Simulation summary

Compound	Symmetry	Case	Functional	Remark	Result
tetragonal PdHf2Ge2	No. 127	(100) slab, 9.8 Å thick	mBEEF	-	work function φ 3.68 eV
HfZrSe2Te2	Pm	-	r²SCAN+D3(BJ)	-	a 6.709 Å; b-axis lattice constant 3.880 Å; lattice parameter c 13.08 Å
tetragonal CaLiAs	No. 129	(100) slab, 10.5 Å thick	DFT (r2SCAN)	-	conduction band minimum below the vacuum level 1.80 eV
cubic InLa7	No. 225	neutral vacant La site (next to 2 In and 10 La), in the lanthanum-rich limit, using a cell of 32 atoms	r²SCAN+SOC	-	formation energy 1.35 eV
rhombohedral Nb3TiC3	No. 160	-	r²SCAN-L	-	DOS near EF (about ±0.4 eV) 0.494 states/eV per atom
NbSn3S8	-	Ta substituting for Nb in a sheet, 1 in 4	optPBE-vdW	-	work function φ 5.83 eV
orthorhombic BaSeS	No. 63	two-dimensional crystal, 3-layer	optB86b-vdW	-	conduction band minimum below the vacuum level 3.54 eV
hexagonal BiZnTi6	No. 187	-	DFT (r2SCAN)	-	a 5.825 Å; lattice parameter c 4.743 Å
TaW2MoN4	P-6m2	-	hybrid DFT (HSE06)	-	DOS near EF (about ±0.4 eV) 0.260 states/eV per atom
monoclinic BeP2	No. 15	(001) slab, 11.2 Å thick	hybrid DFT (HSE06)	-	ionization energy 4.81 eV
Sr2NiH5	I4mm	(100) surface, 7.8 Å film	SOGGA	-	work function φ 2.34 eV
Al2MgSe4	-	Al-site In in a sheet, substitution level 1/8	DFT-LDA	-	computed width of the largest electronic gap close to EF 0.940 eV; computed energy gap between occupied and unoccupied states 0.940 eV
tetragonal MnZn2AgS4	No. 121	Zn-site Ga, substitution level 1/8	DFT (r2SCAN)	-	DOS near EF (about ±0.4 eV) 0.270 states/eV per atom; near-EF spin polarization 94.98 %; total magnetic moment per cell 17 μ_B; highest spin magnetic moment among all atomic sites 4.064 μ_B
Ga2Al3PAs4	R3m	(11-20) surface, 4.0 Å film	HISS	-	conduction band minimum below the vacuum level 3.48 eV
Hf2Cr3Mn	R-3m	Zr substituting for Hf, 1 in 8	DFT (r2SCAN)	-	DOS near EF (about ±0.4 eV) 0.717 states/eV per atom
tetragonal GaCuZr4	No. 97	neutral Ga on the Zr site, supercell of 24 atoms	DFT (r2SCAN)	-	average nearest-neighbor outward relaxation at the defect site 0.000 Å; largest host-atom relaxation distance 0.067 Å
Mg3Y2Cu	P63/mmc	(10-10) surface, 5.1 Å film	SG4	doubtful	DOS near EF (about ±0.2 eV) 1.162 states/eV per atom
Y2Ga3Al3	Pmmm	-	N12-SX	-	DOS near EF (about ±0.4 eV) 0.282 states/eV per atom
tetragonal ZnAu7Sr2	No. 115	-	hybrid DFT (HSE06)	-	DOS near EF (about ±0.4 eV) 0.334 states/eV per atom
monoclinic Au6TiZr	No. 12	Zr-site Na, substitution level 1/4	r²SCAN+SOC	doubtful: it includes the strain energy of another functional's geometry	substitution energy E_sub 1.35 eV
orthorhombic In7NP3As3	No. 44	In-site Ga (site 7 of 7), substitution level 1/14	DFT (PBEsol)	-	computed energy gap between occupied and unoccupied states 0.000 eV
tetragonal In4PAsSb2	No. 115	neutral vacant P site, 32-atom simulation cell, with respect to the elemental phases	hybrid DFT (HSE06)	doubtful: it includes the strain energy of another functional's geometry	formation energy 2.62 eV
tetragonal CoFeMn2	No. 119	-	DFT (PBEsol)	doubtful	DOS near EF (about ±0.2 eV) 1.022 states/eV per atom; mean Fermi speed 2.523 10⁵ m/s; near-EF spin polarization 2.79 %; Hill shear modulus 156.7 GPa; isotropic Young's modulus in the Voigt–Reuss–Hill (VRH) scheme 379.6 GPa; C11 356.9 GPa
Sc3SiS2	C2/m	-	r²SCAN+SOC	-	DOS near EF (about ±0.4 eV) 0.307 states/eV per atom